Computed values

- In2AlAs3 (P-3m1, trigonal): r2SCAN meta-GGA lattice constant a 3.922 Å, lattice constant c 9.618 Å, density 6.238 g/cm³, mean distance to the nearest neighbour 2.737 Å
- ZrPtSSe3 (P3m1, trigonal), +0.75% isotropic strain within the (0001) plane: r2SCAN+D3(BJ) lattice constant a 3.740 Å, lattice constant c 11.43 Å, density 6.657 g/cm³, mean distance to the nearest neighbour 2.562 Å, shortest distance from Zr to its first shell of neighbours 2.565 Å, longest distance from Zr to its first shell of neighbours 2.695 Å
- InGaTe2 (P4/mmm, tetragonal), at 6 GPa: r2SCAN meta-GGA lattice constant a 4.159 Å, lattice constant c 5.858 Å, density 7.206 g/cm³, mean distance to the nearest neighbour 2.929 Å, shortest distance from Ga to its first shell of neighbours 2.929 Å, longest distance from Ga to its first shell of neighbours 2.941 Å
- HfSi (Cmcm): r2SCAN meta-GGA lattice constant a 3.695 Å, lattice constant b 9.797 Å, lattice constant c 3.727 Å, density 10.17 g/cm³, mean distance to the nearest neighbour 2.558 Å; vs measured: HfSi (FeB type, Pnma): density 10.27 g/cm³
- CdSnAs2 (P-4m2): r2SCAN meta-GGA lattice constant a 4.276 Å, lattice constant c 6.203 Å, density 5.577 g/cm³, mean distance to the nearest neighbour 2.639 Å; vs measured: CdSnAs2 (chalcopyrite, I-42d): density 5.72 g/cm³
- Ru5Ge (P2/m): r2SCAN meta-GGA lattice constant a 3.774 Å, lattice constant b 3.782 Å, lattice constant c 6.081 Å, density 11.61 g/cm³, mean distance to the nearest neighbour 2.602 Å, mean distance from Ge to its 12 nearest neighbours 2.728 Å
- CdO (F-43m): r2SCAN meta-GGA lattice constant a 5.094 Å, density 6.453 g/cm³, mean distance to the nearest neighbour 2.206 Å, mean distance from Cd to its 4 nearest neighbours 2.206 Å; vs measured: CdO (cubic, Fm-3m): density 8150 kg/m³ (298 K)
- Ta3Nb3As3Sb2P (C2, monoclinic), -2.25% isotropic strain within the (001) plane: r2SCAN meta-GGA lattice constant a 4.881 Å, lattice constant b 11.62 Å, lattice constant c 7.901 Å, density 10.26 g/cm³, mean distance to the nearest neighbour 2.576 Å, shortest distance from Nb to its first shell of neighbours 2.570 Å